According to DD-PBE0 on HSE06 geometries, Ti_Si-O_i in 4H-SiC (4H polytype, charge +1, spin 1/2, on the quasi-cubic site of Si, about Cs symmetry, nucleus: Si with 1 O at 1.69 Å and 3 C at 1.83 to 1.86 Å, 2.67 Å from the atom with the most spin) has a net spin on the atom (in its Voronoi cell) of 0.012 electrons. According to r2SCAN on HSE06 geometries, Si on Ga's site next to Ti on Ga's site in beta-Ga2O3 [C2/m] (charge +1, spin 1/2, on the Ga site with 4 O at a mean 1.84 Å and the Ga site with 6 O at a mean 2.00 Å, about Cs symmetry, nucleus: Ti with 6 O at 1.96 to 2.14 Å, part of the defect and with the most spin) has a net spin on the atom (in its Voronoi cell) of 0.867 electrons.